Simulation summary

We ran r²SCAN+rVV10 on Sn₄TiSSe₉ (space group P3m1, No. 156) and found that its formation energy is -0.62 eV atom⁻¹.